DFT results

According to r²SCAN+rVV10, SrCuSb₂ (#129) has a real permittivity ε′ at 633 nm of -1.2 and an imaginary dielectric function ε2(633 nm) of 4.2.
At the r2SCAN meta-GGA level, Y₃CS₂ (#12) shows a real permittivity ε′ at 633 nm of 5.2 and an imaginary dielectric function ε2(633 nm) of 2.0.
According to r2SCAN meta-GGA, Sc4GeSiN2 (P-6m2) has a real permittivity ε′ at 633 nm of -0.14 and an imaginary dielectric function ε2(633 nm) of 15.
According to r²SCAN+rVV10, Cu2CdGeTe2Se2 (Fmm2) has a real permittivity ε′ at 633 nm of 7.0 and an imaginary dielectric function ε2(633 nm) of 4.8.
According to r2SCAN meta-GGA, TiRh₂Pt (#123) has a real permittivity ε′ at 633 nm of 2.4 and an imaginary dielectric function ε2(633 nm) of 45.
According to r2SCAN meta-GGA, Ti₈C₄O₃N (#166) has a real permittivity ε′ at 633 nm of -4.2 and an imaginary dielectric function ε2(633 nm) of 9.1.
At the r2SCAN meta-GGA level, La₂Ga₃Ge (#187) shows a real permittivity ε′ at 633 nm of 2.0 and an imaginary dielectric function ε2(633 nm) of 18.
At the r2SCAN meta-GGA level, Zr₅Ga₆ (#65) shows a real permittivity ε′ at 633 nm of 2.7 and an imaginary dielectric function ε2(633 nm) of 16.
At the r2SCAN meta-GGA level, Ca₃Cu₈Zn (#160) shows a real permittivity ε′ at 633 nm of -9.2 and an imaginary dielectric function ε2(633 nm) of 12.
At the r2SCAN meta-GGA level, HfZrBiAs (#187) shows a real permittivity ε′ at 633 nm of 6.9 and an imaginary dielectric function ε2(633 nm) of 16.
At the r2SCAN meta-GGA level, VMo₈ (#139) shows a real permittivity ε′ at 633 nm of -0.94 and an imaginary dielectric function ε2(633 nm) of 29.
At the r2SCAN meta-GGA level, GdNiP (P63/mmc) shows a real permittivity ε′ at 633 nm of 2.6 and an imaginary dielectric function ε2(633 nm) of 11.
According to r2SCAN meta-GGA, oP10-CrB₄ has a real permittivity ε′ at 633 nm of 12 and an imaginary dielectric function ε2(633 nm) of 17.
At the r2SCAN meta-GGA level, In₇Sn₄Bi (#12) shows a real permittivity ε′ at 633 nm of -33 and an imaginary dielectric function ε2(633 nm) of 29.
At the r2SCAN meta-GGA level, In₂Ta₂NbS₆ (#155) shows a real permittivity ε′ at 633 nm of 8.7 and an imaginary dielectric function ε2(633 nm) of 11.
According to r2SCAN meta-GGA, La₄YAg (#123) has a real permittivity ε′ at 633 nm of -8.6 and an imaginary dielectric function ε2(633 nm) of 21.